Computed values

| compound | symmetry | case | method | surface formation energy [J/m^2] |
|---|---|---|---|---|
| (001) orthorhombic strontium stannate surface | Pnma, No. 62 | slab thickness = 8.7 Å | CHGNet 0.3.0 (machine-learned potential) | 0.89 |
| (110) zinc blende ZnO surface | - | slab thickness = 8.2 Å | PBE | 0.87 |